DFT results

NaLa3CdO6 [R-3c], compare: mixture by DFT (LDA) → calculated band gap in LDA 3.45 eV
Ta8 Te1 Ti1 [P4/nmm], compare: mixture by DFT (LDA) → calculated band gap in LDA 0.00 eV